compound  space group  method  remark  formation energy per atom [eV/atom]
Sr$_2$MgAu  R3m, rhombohedral  PET-OMat-S (machine-learned potential)  -  -0.4
TiPdPtIn  F$\bar{4}$3m, cubic  DFT (r2SCAN)  -  -0.7
SrRuGe3  I4mm  LAK  -  -0.3
CsInO$_2$  R$\bar{3}$m, rhombohedral  RPA@r²SCAN  -  -1.7
ScRhCuZn  F$\bar{4}$3m, cubic  DFT (LDA)  -  -0.5
AgPt2Ga  I4/mmm  PET-OMat-S (machine-learned potential)  -  -0.3
Pt$_3$Ru$_3$GeSi$_2$  P$\bar{6}$2m, hexagonal  r²SCAN+SOC  -  -0.3
Sc$_3$SnO  Pm$\bar{3}$m, cubic  AM05  -  -1.6
Mo$_4$Al$_3$Pt  Fmm2, orthorhombic  LAK  doubtful: it includes the strain energy of another functional's geometry  -0.3
Hf$_2$TaC$_2$N  I4mm, tetragonal  hybrid DFT (HSE06)  doubtful: it includes the strain energy of another functional's geometry  -1.2
Ti3Nb3W2Al4  I4/mmm  DFT (r2SCAN)  -  -0.3
TiAgGa  Amm2  r²SCAN+SOC  -  -0.2